Computed values

Task: estimate the B3LYP-D4/C-PCM result for the fourth transition state in the aqueous cleavage of the Si-N bond of Si(OH)3-N(SiH3)2 (a cluster model of silicon nitride) by HF with H3PO4 (3 further explicit waters, etchant at 1 mol/L, its parts already together, associative path; at this point: H transfer).
Answer: Si–N distance to the leaving group 1.879 Å and magnitude of the imaginary vibrational frequency 623 cm⁻¹

Q: What does B3LYP-D4/C-PCM give for the first intermediate in the aqueous cleavage of the Si-N bond of SiH-NH at a corner of the cage Si4(NH)6, whose other corners bear H (a cluster model of silicon nitride) by acid hydrolysis with H3O⁺ (3 further explicit waters, etchant at 1 mol/L, associative path; at this point: adduct)?
A: The Si–N distance to the leaving group is 1.759 Å, the d(Si–O) of the new bond is 1.920 Å and the new bond–leaving group bond angle is 92 deg.

Q: What does B3LYP-D4/C-PCM give for the second transition state in the aqueous cleavage of the Si-N bond of Si(OH)3-NHSi(OH)3 (a cluster model of silicon nitride) by acid hydrolysis with H3O⁺ (3 further explicit waters, etchant at 1 mol/L, associative path; at this point: Si-N breaks and H transfer)?
A: The Si–N distance to the leaving group is 2.092 Å and the magnitude of the imaginary vibrational frequency is 462 cm⁻¹.

Q: What does B3LYP-D4/C-PCM give for the fifth transition state in the aqueous cleavage of the Si-N bond of Si(NHSiH3)F2-NHSiH3 (a cluster model of silicon nitride) by water (helped by H3PO4) (3 further explicit waters, etchant at 1 mol/L, associative path; at this point: H transfer)?
A: The Si–N distance to the leaving group is 1.945 Å and the magnitude of the imaginary vibrational frequency is 858 cm⁻¹.

Q: What does B3LYP-D4/C-PCM give for the fourth transition state in the aqueous cleavage of the Si-N bond of Si(NH2)(OH)2-NHSiH3 (a cluster model of silicon nitride) by OH⁻ (3 further explicit waters, etchant at 1 mol/L, associative path; at this point: H transfer)?
A: The Si–N distance to the leaving group is 1.948 Å and the magnitude of the imaginary vibrational frequency is 931 cm⁻¹.

Q: What does B3LYP-D4/C-PCM give for the second Si–N cleavage intermediate of SiH(OH)<sub>2</sub>-NHSiH<sub>3</sub> (SiN_x cluster model) in water with OH⁻ as the attacking species (3 further explicit waters, etchant at 1 mol/L, associative path; at this point: adduct)?
A: The Si–N distance to the leaving group is 2.135 Å.

Task: estimate the B3LYP-D4/C-PCM result for the fifth transition state in the aqueous cleavage of the Si-N bond of Si(NH2)F2-NHSiH3 (a cluster model of silicon nitride) by F⁻ (3 further explicit waters, etchant at 1 mol/L, associative path; at this point: H transfer).
Answer: Si–N distance to the leaving group 1.899 Å and magnitude of the imaginary vibrational frequency 866 cm⁻¹

Task: estimate the B3LYP-D4/C-PCM result for the second transition state in the aqueous cleavage of the Si-N bond of Si(NH2)2F-NHSiH3 (a cluster model of silicon nitride) by F⁻ (3 further explicit waters, etchant at 1 mol/L, associative path; at this point: 2 H transfers).
Answer: Si–N distance to the leaving group 1.747 Å and magnitude of the imaginary vibrational frequency 906 cm⁻¹

Task: estimate the B3LYP-D4/C-PCM result for the fourth transition state in the aqueous cleavage of the Si-N bond of Si(CH3)(NH2)2-NHSiH3 (a cluster model of SiCN) by water (3 further explicit waters, in pure water, associative path; at this point: Si-N breaks).
Answer: Si–N distance to the leaving group 2.466 Å and magnitude of the imaginary vibrational frequency 136 cm⁻¹

Task: estimate the B3LYP-D4/C-PCM result for the third transition state in the aqueous cleavage of the Si-N bond of Si(CH3)(NH2)2-NHSiH3 (a cluster model of SiCN) by HF with H3O⁺ (3 further explicit waters, etchant at 1 mol/L, its parts already together, associative path; at this point: H transfer).
Answer: Si–N distance to the leaving group 1.817 Å and magnitude of the imaginary vibrational frequency 942 cm⁻¹

Task: estimate the B3LYP-D4/C-PCM result for the intermediate in the aqueous cleavage of the Si-N bond of Si(NH2)3-NHCH3 (a cluster model of SiCN) by water (3 further explicit waters, in pure water, associative path; at this point: adduct).
Answer: Si–N distance to the leaving group 2.116 Å, d(Si–O) of the new bond 1.753 Å and new bond–leaving group bond angle 176 deg

Task: estimate the B3LYP-D4/C-PCM result for the fourth transition state in the aqueous cleavage of the Si-N bond of Si(CH3)(NH2)2-NHSiH3 (a cluster model of SiCN) by acid hydrolysis with H3O⁺ (3 further explicit waters, etchant at 1 mol/L, associative path; at this point: Si-N breaks).
Answer: Si–N distance to the leaving group 2.623 Å and magnitude of the imaginary vibrational frequency 79 cm⁻¹

Task: estimate the B3LYP-D4/C-PCM result for the fourth transition state in the aqueous cleavage of the Si-N bond of Si(OSiH3)2(NH2)-NHSiH3 (a cluster model of silicon oxynitride) by F⁻ (3 further explicit waters, etchant at 1 mol/L, associative path; at this point: H transfer).
Answer: Si–N distance to the leaving group 1.899 Å and magnitude of the imaginary vibrational frequency 985 cm⁻¹

Task: estimate the B3LYP-D4/C-PCM result for the fourth transition state in the aqueous cleavage of the Si-N bond of Si(OH)3-NH2 (a cluster model of silicon nitride) by F⁻ (1 further explicit water, etchant at 1 mol/L, associative path; at this point: Si-N breaks).
Answer: Si–N distance to the leaving group 2.371 Å and magnitude of the imaginary vibrational frequency 172 cm⁻¹

Q: What does ωB97X-D3(BJ) give for gaseous Si(NH3) (name: amminesilicon)?
A: The Si–N distance is 2.097 Å.

Task: estimate the B3LYP-D4/C-PCM result for the first transition state in the aqueous cleavage of the Si-N bond of Si(NH2)3-N(SiH3)2 (a cluster model of silicon nitride) by acetic acid (3 further explicit waters, etchant at 1 mol/L, associative path; at this point: Si-O forms).
Answer: Si–N distance to the leaving group 1.711 Å, magnitude of the imaginary vibrational frequency 64 cm⁻¹, silicon–oxygen separation along the forming bond 3.036 Å and forming bond–leaving group bond angle 86 deg